Computed values

1. clean Co(0001) surface, surface Co atom (bonded to 9 Co, and to C and Mo of the adsorbate; 0.1 Å above the adsorbate-free surface's top heavy atom; one of 3 alike) beside the adsorbed product of the step Mo(CO)6 → Mo(CO)5* + CO*, coverage 1.19 per nm²: r2SCAN ΔSCF on r2SCAN+rVV10 geometries (remark: its lab check passed, but had no case like this; its calibration, in a metal, may not carry over; the product may have lower forms; about the mean of a spin-split line) Co 2p3/2 core-level binding energy relative to E_F (calibrated against one experimental peak) 778.35 eV